At the r²SCAN level, Nb2MnLiO6 in R3 shows a net magnetization of 0.4 μB per atom.
At the r2SCAN+rVV10 level, AgCsCl2 in Amm2 shows a net magnetization of 0.0 μB per atom.
According to r2SCANh, monoclinic nickel diphosphide has a net magnetization of 0.0 μB per atom.
At the r2SCAN+rVV10 level, TcOF2 in I4/mcm shows a net magnetization of 0.0 μB per atom.
At the r²SCAN level, MoSm2SiO8 in I-4m2 (remark: 4f moments left out) shows a net magnetization of 0.0 μB per atom.
At the r²SCAN level, InCoAc6Ge in Immm shows a net magnetization of 0.0 μB per atom.
At the r2SCAN+rVV10 level, CuBi2PbO5 in P-4 (remark: the magnetic order is undecided) shows a net magnetization of 0.0 μB per atom.
According to HSE, Y2TlCl7 in P1 has a net magnetization of 0.0 μB per atom.
At the GGA-PBE level, YGe3 in Cmcm shows a net magnetization of 0.0 μB per atom.
At the r²SCAN level, PdMnLiGe in F-43m shows a net magnetization of 1.0 μB per atom.
According to r²SCAN, Pb2CaLi in Fm-3m has a net magnetization of 0.0 μB per atom.
At the r²SCAN level, ReCrAcO6 in F-43m shows a net magnetization of 0.2 μB per atom.
At the GGA-PBE level, Ti3B8 in C2/m shows a net magnetization of 0.0 μB per atom.
At the r²SCAN level, PdRhMnLu in F-43m shows a net magnetization of 1.1 μB per atom.
According to r2SCAN+U, FeNaPO5 in P-1 has a net magnetization of 0.0 μB per atom.
At the GGA-PBE level, BaAl2 in P4/nmm shows a net magnetization of 0.0 μB per atom.